Calculated properties

* MgCaScIn (F$\bar{4}$3m): rev-vdW-DF2 calculated electronic band gap 0.00 eV
* NbW (Fd$\bar{3}$m): PET-OMAD-S (machine-learned potential) longitudinal sound velocity v$_{l}$ (polycrystalline) 4.695 km/s, transverse elastic wave velocity in the polycrystal 2.193 km/s, Debye temperature from elastic wave velocities 288.8 K
* InGa$_{2}$B$_{2}$N$_{5}$ (R3m), at 1.5 GPa: SevenNet-0 (machine-learned potential) average volume per atom 9.9 A^3/atom
* LaPd$_{3}$Si (P4mm): MACE-MPA-0 (machine-learned potential) average volume per atom 19.0 A^3/atom
* CaTiIr$_{2}$ (P4/mmm): r²SCAN (remark: doubtful) average Fermi velocity 6.291 10⁵ m/s
* Lu$_{4}$PAsBiSb (P2/m): SOGGA formation energy -1.16 eV per atom
* BeAgAuGeS$_{4}$ (I$\bar{4}$): LDA (remark: doubtful: the gap is so narrow that the bands may be inverted) conduction-band effective mass 0.09 m₀
* LaZr5Al4 (P4/mmm): PET-OMat-S (machine-learned potential) c$_{44}$ 50.02 GPa, Poisson's ratio ν$_{H}$ in the Hill approximation 0.297, longitudinal sound velocity v$_{l}$ (polycrystalline) 4.878 km/s, transverse elastic wave velocity in the polycrystal 2.622 km/s, Debye temperature from elastic wave velocities 315.4 K